Calculated properties

At the HSE06 ΔSCF on r2SCAN+rVV10 geometries level, an O atom (in a molecule with no bond to the surface; bonded to C; accepting 2 H bonds from O) of intact adsorbed benzaldehyde on OH-terminated α-cristobalite SiO2(101) bearing 4.9 single Si–OH groups per square nanometer (adsorbed at a surface density of 0.61 × 10¹⁴ per cm²) (remark: not checked against measurements) shows a core-level O 1s binding-energy shift (relative to O bonded to C in gaseous benzaldehyde) of 0.55 eV. At the HSE06 ΔSCF on r2SCAN geometries level, an O atom (of a hydroxyl; neighbours Ga at 1.94 Å (which has 4 O), Zn at 2.08 Å (4 O), Zn at 2.11 Å (4 O); H at 0.986 Å; 0.99 Å from the defect) at interstitial H (charge +1; as a hydroxyl; nearest metals Zn at 2.5 Å, Ga at 2.5 Å, Zn at 2.5 Å, Ga at 2.7 Å and Zn at 3.0 Å) in low-density amorphous InGaZnO4 (5.53 g/cm³) (remark: a learned potential made the glass; without the cell's charged background, about 0.2 eV higher per unit of positive charge) shows a core-level O 1s binding-energy shift (relative to its element's mean in the defect-free film) of 2.59 eV. At the PBEsol ΔSCF on r2SCAN+rVV10 geometries level, an O atom (bonded to P and In of the surface; one of 2 alike) of reacted O3 (split into 3 × O (on In and P)) on bare (110) face of InP (adsorbed at a surface density of 0.68 × 10¹⁴ per cm²) (remark: not checked against measurements; other products may be lower) shows a core-level O 1s binding-energy shift (relative to O bonded to O in gaseous O3) of -6.17 eV. According to LAK ΔSCF on r2SCAN geometries, an O atom (neighbours Zn at 1.92 Å (which has 4 O), In at 2.23 Å (6 O), In at 2.24 Å (5 O), In at 2.38 Å (6 O)) in amorphous oxide of In and Zn in the atomic ratio 1:3 (quenched sample no. 2, free of defects) (remark: not checked against measurements; a learned potential made the glass) has a core-level O 1s binding-energy shift (relative to its element's mean in the defect-free film) of -0.03 eV.